{"formula": "Ni2CuAl3", "sg": "P4/mmm", "xc": "r2SCAN", "Im ε_inter at ħω = 3 eV": 13, "Im ε_inter at ħω = 5 eV": 9.7}
{"formula": "NiSnGe", "sg": "F-43m", "xc": "r2SCAN", "Im ε_inter at ħω = 0.5 eV": 27, "Im ε_inter at ħω = 0.75 eV": 20, "Im ε_inter at ħω = 1 eV": 19, "Im ε_inter at ħω = 1.25 eV": 19, "Im ε_inter at ħω = 1.5 eV": 26, "Im ε_inter at ħω = 2 eV": 40}
{"formula": "Sc6Pt5Ge", "sg": "P2/m", "xc": "r2SCAN", "Im ε_inter at ħω = 3 eV": 6.6, "Im ε_inter at ħω = 5 eV": 16}
{"formula": "Rh2PtZn", "sg": "Cm", "xc": "r2SCAN", "Im ε_inter at ħω = 0.5 eV": 148, "Im ε_inter at ħω = 0.75 eV": 87, "Im ε_inter at ħω = 1 eV": 56, "Im ε_inter at ħω = 1.25 eV": 45, "Im ε_inter at ħω = 1.5 eV": 35, "Im ε_inter at ħω = 2 eV": 28}
{"formula": "Sr2PdCu3Sn4", "sg": "P-4m2", "xc": "r2SCAN", "Im ε_inter at ħω = 0.5 eV": 60, "Im ε_inter at ħω = 0.75 eV": 42, "Im ε_inter at ħω = 1 eV": 22, "Im ε_inter at ħω = 1.25 eV": 30, "Im ε_inter at ħω = 1.5 eV": 18, "Im ε_inter at ħω = 2 eV": 8.9}
{"formula": "Ba2Pd2Sn", "sg": "Fdd2", "xc": "r2SCAN", "Im ε_inter at ħω = 3 eV": 9.2, "Im ε_inter at ħω = 5 eV": 5.1}
{"formula": "HfNiZn5", "sg": "P4/mmm", "xc": "r2SCAN", "Im ε_inter at ħω = 3 eV": 12, "Im ε_inter at ħω = 5 eV": 5.9}
{"formula": "Sr2Pd3GaSi4", "sg": "P-4m2", "xc": "r2SCAN", "Im ε_inter at ħω = 3 eV": 6.5, "Im ε_inter at ħω = 5 eV": 7.4}
{"formula": "Mg2Au6ZnAl", "sg": "P-1", "xc": "r2SCAN", "Im ε_inter at ħω = 0.5 eV": 83, "Im ε_inter at ħω = 0.75 eV": 65, "Im ε_inter at ħω = 1 eV": 46, "Im ε_inter at ħω = 1.25 eV": 29, "Im ε_inter at ħω = 1.5 eV": 22, "Im ε_inter at ħω = 2 eV": 15}
{"formula": "SrLaMgZn", "sg": "F-43m", "xc": "r2SCAN", "Im ε_inter at ħω = 3 eV": 6.7, "Im ε_inter at ħω = 5 eV": 3.4}
{"formula": "La2MgPd3Sb4", "sg": "P-4m2", "xc": "r2SCAN", "Im ε_inter at ħω = 3 eV": 14, "Im ε_inter at ħω = 5 eV": 9.1}
{"formula": "Ca3Mg2Cu7", "sg": "R-3m", "xc": "r2SCAN", "Im ε_inter at ħω = 0.5 eV": 153, "Im ε_inter at ħω = 0.75 eV": 60, "Im ε_inter at ħω = 1 eV": 26, "Im ε_inter at ħω = 1.25 eV": 13, "Im ε_inter at ħω = 1.5 eV": 7.4, "Im ε_inter at ħω = 2 eV": 6.2}
{"formula": "LaMg2", "sg": "P63/mmc", "xc": "r2SCAN", "Im ε_inter at ħω = 3 eV": 6.8, "Im ε_inter at ħω = 5 eV": 5.6}
{"formula": "LaPd9Au3", "sg": "C2/m", "xc": "r2SCAN", "Im ε_inter at ħω = 0.5 eV": 76, "Im ε_inter at ħω = 0.75 eV": 50, "Im ε_inter at ħω = 1 eV": 36, "Im ε_inter at ħω = 1.25 eV": 31, "Im ε_inter at ħω = 1.5 eV": 26, "Im ε_inter at ħω = 2 eV": 20}
{"formula": "Ba2AgZn4Si3", "sg": "P-4m2", "xc": "r2SCAN", "Im ε_inter at ħω = 3 eV": 16, "Im ε_inter at ħω = 5 eV": 6.4}
{"formula": "MgRh2CuB", "sg": "P4/mmm", "xc": "r2SCAN", "Im ε_inter at ħω = 0.5 eV": 49, "Im ε_inter at ħω = 0.75 eV": 55, "Im ε_inter at ħω = 1 eV": 45, "Im ε_inter at ħω = 1.25 eV": 35, "Im ε_inter at ħω = 1.5 eV": 26, "Im ε_inter at ħω = 2 eV": 16}